{"formula": "LiIn", "sg": "#123", "xc": "PBE+D3(BJ)", "electronic density of states near the Fermi level (within about 0.2 eV) [states/eV per atom]": 0.281, "average band velocity magnitude at EF [10⁵ m/s]": 11.99}
{"formula": "AgGa2", "sg": "#166", "xc": "PBE", "electronic density of states near the Fermi level (within about 0.2 eV) [states/eV per atom]": 0.335, "average band velocity magnitude at EF [10⁵ m/s]": 11.10, "ħω_p (directional average) [eV]": 8.720, "ħω_p,ab [eV]": 9.047, "ωp ∥ c [eV]": 8.024, "directionally averaged resistivity–mean free path product [10⁻¹⁶ Ω m²]": 8.367}
{"formula": "TaSn2S3Se3", "sg": "#156", "xc": "LDA", "electronic density of states near the Fermi level (within about 0.2 eV) [states/eV per atom]": 0.250}
{"formula": "Ca2ZnGe3H2", "sg": "#6", "case": "+1.6% biaxial strain in the (100) plane, other dimensions held", "xc": "PBEsol", "electronic density of states near the Fermi level (within about 0.2 eV) [states/eV per atom]": 0.046, "elastic strain energy [meV atom⁻¹]": 4.487, "direction-averaged in-plane stress σip (positive for tension) [GPa]": 2.458}
{"formula": "Ta3W4", "sg": "#146", "case": "+4.5% shear strain between [1-100] and [11-20]", "xc": "PBE", "electronic density of states near the Fermi level (within about 0.2 eV) [states/eV per atom]": 0.631, "elastic strain energy [meV atom⁻¹]": 10.41, "shearing stress (τ) [GPa]": 4.547}
{"formula": "Ag3Cu3Bi2", "sg": "Pmm2", "case": "+1.5% biaxial strain in the (001) plane", "xc": "vdW-DF-cx", "electronic density of states near the Fermi level (within about 0.2 eV) [states/eV per atom]": 0.362, "elastic strain energy [meV atom⁻¹]": 1.645, "direction-averaged in-plane stress σip (positive for tension) [GPa]": 1.373}
{"formula": "WRu", "sg": "P4/mmm", "xc": "WC", "electronic density of states near the Fermi level (within about 0.2 eV) [states/eV per atom]": 0.972, "average band velocity magnitude at EF [10⁵ m/s]": 6.091}
{"formula": "Zn4ZrP2As2", "sg": "P4/mmm", "case": "+1% biaxial strain in the (001) plane", "xc": "PBE", "electronic density of states near the Fermi level (within about 0.2 eV) [states/eV per atom]": 0.164}
{"formula": "ZrGeSi", "sg": "#43", "case": "at 1.5 GPa", "xc": "PBEsol", "electronic density of states near the Fermi level (within about 0.2 eV) [states/eV per atom]": 0.324}
{"formula": "ordered NiGe0.5Si0.5", "sg": "#11", "xc": "MS2", "electronic density of states near the Fermi level (within about 0.2 eV) [states/eV per atom]": 0.281}
{"formula": "SrZrIn3Sn3", "sg": "P4mm", "xc": "PBEsol", "electronic density of states near the Fermi level (within about 0.2 eV) [states/eV per atom]": 0.547}
{"formula": "Ag2PtO2", "sg": "#166", "xc": "PBEsol", "electronic density of states near the Fermi level (within about 0.2 eV) [states/eV per atom]": 0.260}
{"formula": "Zn2PCl", "sg": "#187", "xc": "r2SCAN+D3(BJ)", "electronic density of states near the Fermi level (within about 0.2 eV) [states/eV per atom]": 0.116}
{"formula": "SbTaAs2I2", "sg": "P-6m2", "xc": "rev-vdW-DF2", "electronic density of states near the Fermi level (within about 0.2 eV) [states/eV per atom]": 0.757}
{"formula": "Lu2AsBi", "sg": "R-3m", "xc": "SCAN", "electronic density of states near the Fermi level (within about 0.2 eV) [states/eV per atom]": 0.165, "average band velocity magnitude at EF [10⁵ m/s]": 7.255}
{"formula": "In2MgPb", "sg": "P63/mmc", "xc": "WC", "remark": "doubtful: the k-mesh, or the interpolation on it, may be too coarse", "electronic density of states near the Fermi level (within about 0.2 eV) [states/eV per atom]": 0.405}